First-principles data

We ran DFT-PBEsol on CrNbHfN3 (Imm2) and found that its electronic DOS in a window of about ±0.4 eV centered on the Fermi energy is 0.465 states/eV per atom, its near-EF spin polarization is 9.14 %, its highest phonon frequency at q = 0 for the cell used in the calculation is 652.8 cm-1 and its maximum local spin moment is 2.007 μB.

In the lab, unstrained ZnSe (zincblende, F-43m) shows a band gap of 2.7 eV (298 K). We ran evGW0@PBEsol on sphalerite ZnSe (ε = +3% along [001], all other strain components zero) and found that its calculated direct band gap is 2.333 eV.

When LaCuAlSi2 (I-4m2) is calculated with DFT-PBEsol, the elastic tensor component C33 is 144.6 GPa, the elastic tensor component C44 is 38.86 GPa, the Drude plasma energy ħω_p averaged over directions is 4.826 eV, the intraband plasma frequency ωp (E ∥ ab) is 3.888 eV, the c-axis Drude plasma frequency is 6.295 eV and the (ρλ)_avg over directions is 13.65 10⁻¹⁶ Ω m².

When Ni5AuAg2 (Fmm2) is calculated with DFT-PBEsol, the average distance between Ni and its 12 nearest neighbours is 2.618 Å.

We ran HSE03 on TaNbSiGe (Pmm2) and found that its compression modulus is 180 GPa.

We ran DFT-HSE06 on hexagonal Co3N (biaxially strained by -2.25% in the (11-20) plane, cell otherwise fixed) and found that its calculated bandgap energy is 0.00 eV.

When SnSi7 (tin silicide) (P-4m2) (+2.4% (001) biaxial strain) is calculated with DFT-r2SCAN, the average volume per atom is 22.3 Å³ per atom.

We ran PET-OMAD-S (machine-learned potential) on intermetallic Al8CuIr3 (P422) and found that its average volume per atom is 15.7 Å³ per atom.

When Zn2P2O7 (C2/c) is calculated with DD-RSH-CAM+SOC, the calculated bandgap energy is 8.56 eV.

We ran DFT-r2SCAN on SrCa2Se3 (strontium calcium selenide) (P-3m1) and found that its average volume per atom is 27.7 Å³ per atom.

We ran DFT-r2SCAN on ScAgZnAl (F-43m) (+3% biaxial strain in the (001) plane, other dimensions held) and found that its Fermi velocity averaged over the Fermi surface is 8.158 10⁵ m/s, its E_strain is 18.00 meV per atom and its avg. in-plane stress (+ = tension) is 5.354 GPa.

When Rb2I2BrCl3 (R3m) is calculated with DFT-PBEsol, the average volume per atom is 33.6 Å³ per atom.